Computed values

Within r2SCAN, La₂Cu₂GeSn in P6̄m2 is found to have a stiffness matrix element C44 of 44.80 GPa, a ν_VRH of 0.263, a longitudinal wave velocity of the polycrystalline aggregate of 4.376 km/s, a transverse acoustic velocity v_T in polycrystalline form of 2.482 km/s and a Debye temperature from elastic constants of 286.3 K.

Within PET-OMat-S+D3(BJ) (machine-learned potential), BiAsTe₃ in Cm is found to have a formation energy per atom of -0.08 eV/atom.

In₂AlP₂As in I4̄m2 was studied in PBEsol, where its lowest optical phonon frequency at Γ (imaginary shown as negative) equals 53.42 cm-1.

α-quartz SiO2 in P3221 (at 8 GPa) was studied in DD-RSH-CAM, where its calculated bandgap equals 11.24 eV. In the lab, SiO2 (quartz, P3121) at ambient pressure shows a band gap of 9.0 eV (approximate).

Within optB88-vdW, BaPb2I6 in R-3m (remark: doubtful) is found to have a m_h* (harmonic average over directions) of 1.240 m_0.

Within PBEsol, LaInS₃ in Pnma is found to have a CBM effective mass of 0.81 m_0.

Sc2TiGaC in P4/mmm was studied in HISS, where its calculated bandgap equals 0.00 eV.

TaV₂Pd₉ in P3̄m1 was studied in HSE06, where its electronic DOS in a window of about ±0.4 eV centered on the Fermi energy equals 0.207 states/eV per atom, its spin polarization near E_F equals 23.65 % and its highest spin moment of any atom equals 2.037 μ_B.

Within r2SCAN+D3(BJ), ordered In₀.₅Ga₀.₅Se in P3m1 (applied [112̄0]–[0001] shear of +3%) (remark: without LO-TO splitting) is found to have a highest Γ-point phonon frequency of 270 cm-1.

Within r2SCAN, Li₂InAlSe₂S₂ in C2 is found to have a CBM effective mass of 0.34 m_0.

Within PBEsol, HgAlInSe₄ in I4̄ is found to have a transverse acoustic velocity v_T in polycrystalline form of 1.686 km/s and a Debye temperature from elastic constants of 186.2 K.

Within LDA, LaScP₂ in P4/mmm is found to have a volume per atom of 22.3 A^3/atom.

Sr2Rh3Al in R-3m was studied in PBEsol, where its electronic DOS in a window of about ±0.2 eV centered on the Fermi energy equals 0.466 states/eV per atom, its G_H equals 42.00 GPa, its VRH-averaged elastic modulus E equals 111.0 GPa, its stiffness matrix element C11 equals 172.9 GPa, its stiffness matrix element C12 equals 71.73 GPa and its stiffness matrix element C13 equals 67.11 GPa.

ordered Mg₀.₂₅Hg₀.₇₅S in P4̄3m was studied in TM, where its formation energy per atom equals -0.45 eV/atom.

Within rSCAN, WCu₂ in P6/mmm (in the TiCu₂ lattice) is found to have an electronic DOS in a window of about ±0.2 eV centered on the Fermi energy of 0.906 states/eV per atom.

Within GFN1-xTB (tight binding), Si₅CGe₄ in I4̄m2 (applied [110]–[001] shear of +3.6%) is found to have an E_strain of 4.370 meV atom⁻¹ and a shear stress of 1.922 GPa.

Within HSE06, ScCuAl₂ in P4/mmm is found to have a lowest optical phonon frequency at Γ (imaginary shown as negative) of 115.4 cm-1.

NbRu₂Pt in P4/mmm was studied in PBEsol, where its electronic DOS in a window of about ±0.2 eV centered on the Fermi energy equals 0.792 states/eV per atom, its mean Fermi speed equals 4.581 10⁵ m/s, its G_H equals 173.3 GPa, its VRH-averaged elastic modulus E equals 435.9 GPa, its stiffness matrix element C11 equals 474.4 GPa and its stiffness matrix element C12 equals 199.3 GPa.

Within CAM-B3LYP, KLi₂Sb in Amm2 is found to have a calculated bandgap of 3.47 eV.

Within HSE06+D3(BJ), In3N2 in R-3m is found to have a volume per atom of 14.6 A^3/atom.

Within PBEsol, AlIn₂B₂As₅ in Cm (remark: doubtful: the gap is so narrow that the bands may be inverted) is found to have a m_h* (harmonic average over directions) of 0.075 m_0.

Within PET-OMAD-S (machine-learned potential), MoRh2Al3 in P4/mmm is found to have a volume per atom of 13.7 A^3/atom.

Within r2SCAN, Ga7P2As3Sb2 in R3m is found to have a mass per unit volume of 5.098 g/cm³, an average nearest-neighbor distance of 2.442 Å, a lattice parameter a of 4.059 Å, a c lattice constant of 69.73 Å and an avg. NN distance at the Ga site (4 neighbors) of 2.489 Å.

Within LDA, KAgAsCl6 in C2 (remark: doubtful: it includes the strain energy of another functional's geometry) is found to have a formation energy per atom of -0.98 eV/atom.